Simulation summary

LAK on r2SCAN geometries run on a-Ga-Zn-O (cation ratio Ga:Zn = 1:5), O atom (bonded to 4 Zn at 1.91 to 2.00 Å), non-defective cell, melt-quench realization 1 (remark: such values missed their lab check; a learned potential made the glass) finished: C_Q (e²qQ/h) of ¹⁷O = 1.38 MHz